Simulation summary

Within hybrid DFT (HSE06), Ca3W3N5 (P-1, No. 2) is found to have a computed bandgap energy of 0.00 eV.

Within DFT (r2SCAN), Sr6MgCu (Amm2) is found to have a computed bandgap energy of 0.00 eV.

C12H14I6N2 (P-1, No. 2) was studied in hybrid DFT (HSE06), where its computed bandgap energy equals 1.93 eV.

Within r²SCAN+U, Gd3VO5(OH)3 (P21/m, No. 11) is found to have a computed bandgap energy of 1.97 eV.